First-principles data

With DFT-LDA, we obtain for Al₂LaO₆Ti (P-3m1, #164) a density of states within about 0.2 eV of the Fermi level of 0.433 states/eV per atom, a spin polarisation near the Fermi level of 89.32 % and a largest spin moment on one atom of 0.768 μB.